Calculated properties

Crystal & Space group & Case & Theory & Density of states within about 0.4 eV of the Fermi energy [states/eV per atom] \\
\hline
Mo$_{3}$CP$_{2}$ & R32, rhombohedral & S$_{C}$, 1 out of 4 & PBE & 0.438 \\